{"formula": "Ag2CdGeSe3Te (010) surface", "sg": "Cm, #8", "case": "8.4 Å film", "xc": "GAM", "remark": "doubtful: it includes the strain energy of another functional's geometry", "surface formation energy [J/m2]": 0.2}
{"formula": "In6P2As3Sb", "sg": "P2/m, #10", "case": "neutral As vacancy (V_As) (site 1 of 2), 24-atom cell", "xc": "r2SCAN-L", "electronic DOS in a window of about ±0.4 eV centered on the Fermi energy [states/eV per atom]": 0.382}